{"compound": "bixbyite In2O3", "space_group": "Ia-3", "system": "N on O's site, charge +3, spin 1, about C1 symmetry, nucleus: In with 5 O at 2.09 to 2.19 Å, 3.43 Å from the atom with the most spin", "method": "HSE06", "¹¹⁵In nuclear quadrupole coupling constant [MHz]": 307, "nuclear quadrupole coupling asymmetry η": 0.06, "site spin magnetisation (Voronoi-cell integration) [electrons]": 0.005, "atomic s spin population ρs (PAW sphere) [electrons]": -0.001, "p-projected spin magnetization within the atom's PAW sphere [electrons]": 0.002, "integrated d spin density inside the atomic PAW sphere [electrons]": 0.003}